| formula | symmetry | experiment | functional | remark | ΔHf [eV atom⁻¹] |
|---|---|---|---|---|---|
| intermetallic LiTmNiSn | F-43m | - | DFT (PBEsol) | - | -0.52 |
| intermetallic PdCo2Sn4 | C2/m | - | HSE06 hybrid DFT | - | -0.05 |
| strontium calcium oxide SrCa4O5 | C2/m | - | BEEF-vdW | doubtful: it includes the strain energy of another functional's geometry | -2.99 |
| intermetallic Hf5Fe4Ga | P4/mmm | - | HSE06 hybrid DFT | doubtful: it includes the strain energy of another functional's geometry | -0.01 |
| tantalum germanide Ta2Ge | I4/mmm | - | RPA@r2SCAN | - | -0.20 |
| In2Al3BN6 | R3 | - | PET-OMat-S (machine-learned potential) | - | -0.80 |
| Fe5Mn3 | I4/mmm | - | SCAN+rVV10 | doubtful: it includes the strain energy of another functional's geometry | 0.16 |
| copper germanide Cu3Ge | I4/mmm | - | RPA@PBEsol | doubtful: it includes the strain energy of another functional's geometry | 0.00 |
| intermetallic Mg6CdAl | P4/mmm | - | HSE06 hybrid DFT | doubtful: it includes the strain energy of another functional's geometry | -0.02 |
| BaCu2SiTe4 | I222 | - | optB88-vdW | doubtful: it includes the strain energy of another functional's geometry | -0.42 |
| lithium rhodium hydride Li3RhH6 | C2/m | - | MS2 | doubtful: it includes the strain energy of another functional's geometry | -0.43 |
| magnesium mercury zinc telluride Mg2Hg3Zn2Te7 | R3m | - | mBEEF | doubtful: it includes the strain energy of another functional's geometry | -0.53 |
| HfMnCoSn | F-43m | - | r2SCAN meta-GGA | - | -0.10 |
| Ca5B3O9F | Cm | - | DFT (PBEsol) | - | -3.08 |
| scandium zirconium titanium germanide ScZr4TiGe4 | P4/m | - | SevenNet-l3i5 (machine-learned potential) | - | -0.80 |
| thallium calcium lead bromide Tl2CaPbBr6 | Fm-3m | - | DFT (PBEsol) | - | -1.21 |
| NbZrAl4 | F-43m | - | RPA@r2SCAN | - | -0.43 |
| MgSnZnSe3 | P3m1 | - | HSE06 hybrid DFT | doubtful: it includes the strain energy of another functional's geometry | -0.74 |
| In3GaAs2Sb2 | Pmm2 | - | r2SCAN meta-GGA | - | -0.28 |
| intermetallic Mg2NiAg | Fm-3m | - | DFT (PBEsol) | - | -0.13 |
| manganese sulfide MnS2 | P63mc | MnS2 (Pa-3): formation enthalpy = -53.5 kcal/mol (298 K) | r2SCAN+rVV10 | - | -0.86 |
| lutetium scandium tantalum oxide LuScTa2O8 | P2 | - | DFT (PBEsol) | - | -3.29 |
| scandium iridium silicide ScIrSi3 | I4mm | - | vdW-DF3-opt1 | - | -0.62 |
| intermetallic Sc5Ir4Ga | P4/mmm | - | vdW-DF2 | - | -1.05 |
| cobalt silver platinum antimonide Co3AgPt2Sb6 | R-3 | - | HSE06 hybrid DFT | doubtful: it includes the strain energy of another functional's geometry | -0.13 |
| TaNi4Al5 | P4/mmm | - | r2SCAN meta-GGA | - | -0.62 |
| CsKI2O6 | Pm | - | HSE06 hybrid DFT | - | -0.94 |
| intermetallic Zr2AuZn3 | R-3m | - | r2SCAN meta-GGA | - | -0.37 |
| Cd4STe3 | R3m | - | rMS-RPBEl | - | -0.45 |
| molybdenum tungsten iron arsenide MoWFe2As4 | Pm | - | PET-OMat-S (machine-learned potential) | - | -0.08 |
| tin mercury sulfide Sn3HgS4 | P-43m | - | HSE06 hybrid DFT | - | -0.06 |
| intermetallic Sc4Ag2ZnAl | R-3m | - | PET-OMat-S (machine-learned potential) | - | -0.34 |